Computed values

r2SCAN run on Cu3Zn (space group No. 12), neutral v_Zn, 32-atom simulation cell, Zn-rich chemical potentials (remark: doubtful) finished: formation energy E_f = 1.47 eV
PBEsol run on ZrV4Mo (space group No. 216), neutral Va_Zr, supercell size: 24 atoms, reference: pure elements finished: formation energy E_f = 5.36 eV
LDA run on Sc2CrSbO8 (space group No. 65), neutral v_Sc, supercell size: 24 atoms, reference: pure elements (remark: doubtful: it includes the strain energy of another functional's geometry) finished: formation energy E_f = 12.80 eV
r2SCAN run on NbV2C2 (space group No. 166), neutral Va_V, supercell size: 35 atoms, reference: pure elements finished: formation energy E_f = 4.05 eV